DFT results

Within PBEsol on rescaled r²SCAN geometries, a free-standing (112) slab, 0.23 nm thick, of Al3Hf (I4/mmm, #139) (D0₂₂ structure, 1 atomic layer) (remark: not checked against measurements; the relaxation wasn't fully converged) is found to have a formation energy per atom relative to the parent bulk crystal at 0 K of 1.583 eV atom⁻¹ and an excess energy per unit nominal surface area at 0 K of 1.76 J/m^2.
Within RPBE on rescaled r²SCAN geometries, a freestanding [100]-oriented nanowire, 1.17 nm in diameter, of AuAl2 (purple plague) (Fm-3m, #225) (Al24Au12 per period, 36 atoms in total) (remark: not checked against measurements; partly reconstructed from the ideal cut) is found to have a formation energy per atom relative to the parent bulk crystal at 0 K of 0.441 eV atom⁻¹ and an excess energy per unit nominal surface area at 0 K of 1.11 J/m^2.
Within PBEsol on rescaled r²SCAN geometries, a free-standing 0.92 nm diameter [100] nanowire of Ru2Al3 (I4/mmm) (15 atoms per repeat, as Al9Ru6) (remark: not checked against measurements) is found to have a formation energy per atom relative to the parent bulk crystal at 0 K of 0.972 eV atom⁻¹ and an excess energy per unit nominal surface area at 0 K of 2.65 J/m^2.
Within PBEsol on rescaled r²SCAN geometries, a freestanding [100]-oriented nanowire, 0.83 nm in diameter, of Nb3Al (triniobium aluminide) (Pm-3n, #223) (Al4Nb12 per period, 16 atoms in total) (remark: not checked against measurements) is found to have a formation energy per atom relative to the parent bulk crystal at 0 K of 1.315 eV atom⁻¹ and an excess energy per unit nominal surface area at 0 K of 2.52 J/m^2.
Within PBEsol on rescaled r²SCAN geometries, a free-standing (01-11) slab, 1.87 nm thick, of Ta2N (ditantalum nitride) (P-3m1, #164) (24 atomic layers thick, Ta surface and N subsurface layers on each side, 0.18 Å apart before relaxation) (remark: not checked against measurements) is found to have a formation energy per atom relative to the parent bulk crystal at 0 K of 0.188 eV atom⁻¹ and an excess energy per unit nominal surface area at 0 K of 2.13 J/m^2.
Within PBEsol on rescaled r²SCAN geometries, a free-standing 0.99 nm diameter [110] nanowire of Os2Al3 (I4/mmm) (25 atoms per repeat, as Al15Os10) (remark: not checked against measurements; partly reconstructed from the ideal cut) is found to have a formation energy per atom relative to the parent bulk crystal at 0 K of 0.919 eV atom⁻¹ and an excess energy per unit nominal surface area at 0 K of 2.68 J/m^2.
Within PBEsol on rescaled r²SCAN geometries, a freestanding [111]-oriented nanowire, 0.61 nm in diameter, of TaC (tantalum carbide) (Fm-3m, #225) (Ta10C10 per period, 20 atoms in total) (remark: not checked against measurements) is found to have a formation energy per atom relative to the parent bulk crystal at 0 K of 1.770 eV atom⁻¹ and an excess energy per unit nominal surface area at 0 K of 3.90 J/m^2.
Within PBEsol on rescaled r²SCAN geometries, a free-standing 0.42 nm diameter [10-10] nanowire of Ti (P63/mmc) (4 atoms per repeat) (remark: not checked against measurements) is found to have a formation energy per atom relative to the parent bulk crystal at 0 K of 2.465 eV atom⁻¹ and an excess energy per unit nominal surface area at 0 K of 2.43 J/m^2.
A freestanding [111]-oriented nanowire, 0.58 nm in diameter, of ScAl (Pm-3m, #221) (Al4Sc4 per period, 8 atoms in total) was studied in RPBE on rescaled r²SCAN geometries (remark: not checked against measurements; partly reconstructed from the ideal cut), where its formation energy per atom relative to the parent bulk crystal at 0 K equals 1.067 eV atom⁻¹ and its excess energy per unit nominal surface area at 0 K equals 1.26 J/m^2.
Within r2SCAN, a freestanding [100]-oriented nanowire, 0.98 nm in diameter, of PtSi (platinum silicide) (Pnma, #62) (Pt14Si14 per period, 28 atoms in total) (remark: not checked against measurements; partly reconstructed from the ideal cut) is found to have a formation energy per atom relative to the parent bulk crystal at 0 K of 0.555 eV atom⁻¹ and an excess energy per unit nominal surface area at 0 K of 1.44 J/m^2.
A free-standing 1.82 nm thick (110) film of TiSi2 (Cmcm) (32 atomic layers, both faces Si-terminated and cut 0.40 Å above the next Si layer) was studied in r2SCAN (remark: not checked against measurements), where its energy ΔE above the bulk crystal at T = 0 K with diamond-phase Si as the reservoir for atoms in excess of stoichiometry equals 0.181 eV atom⁻¹ and its excess energy normalized by nominal surface area (T = 0 K, extra atoms referred to diamond-phase Si) equals 1.86 J/m^2.